First-principles data

At the r2SCAN meta-GGA level, a Ga atom (neighbours O at 1.82, 1.83, 1.98, 1.98 and 2.15 Å; nearest metal In at 3.03 Å; 2.52 Å from the defect) at interstitial H (charge +1; as a hydroxyl; nearest metals Ga at 2.5 Å, In at 2.7 Å, In at 2.8 Å, Ga at 3.1 Å and In at 3.1 Å) in amorphous InGaZnO4 (remark: such values missed their lab check; a learned potential made the glass) shows a gallium-71 quadrupolar coupling C_Q of -24.1 MHz and a quadrupolar asymmetry parameter ηQ of 0.13.